Computed values

We ran RPBE against the same structure on Li$_2$BeO$_2$ (Iba2, no. 45) (compare: structure) and found that its DFT-RPBE total energy minus that of the lower structure reported for this attempt is 29 meV/atom.